Ba2NdNbO6 (Fm-3m): calculated and measured properties

Density
- calculated, DFT (r2SCAN): 6.28 g/cm³
- lab: 6.534 g/cm³